DFT results

We ran rev-vdW-DF2 on CH3OH on PF3/Ru(0001) at a precoverage of 2.9 PF3/nm² (supercell area of 1.02 nm²) and found that its shortest bond from adsorbate O to surface Ru is 2.24 Å, its C-H bond length within the adsorbate is 1.10 Å, its C-O bond length within the adsorbate is 1.45 Å and its O-H bond length within the adsorbate is 0.98 Å.